We ran TASK on missing O atom with H added, near the boundary of amorphous HfO2 on amorphous SiO2 (at a depth of 2.0 Å in amorphous HfO2 from interface 1) (remark: one site in one model; a metastable level in HSE06; includes a wider rearrangement of the stack; the same calculation in HSE06 missed its lab check) and found that its (0/-1) charge transition level above the a-HfO2 VBM is 4.04 eV. When extra O atom at an interstitial site near the amorphous HfO2/amorphous Al2O3 interface (distance to interface 1 = 1.7 Å, in a-Al2O3, local coordination 2 Al + 1 Hf at q = +2, 3 Al at q = -2) is calculated with r2SCAN (remark: one site in one model; includes a wider rearrangement of the stack; its depth differs with its charge; the same calculation in HSE06 missed its lab check), the (0/-2) charge transition level above the a-HfO2 VBM is 1.20 eV.